Calculated properties

MoTeS4 (space group P2/m), +3% biaxial strain in the (100) plane by LDA => magnetic moment per atom 0.15 μ_B/atom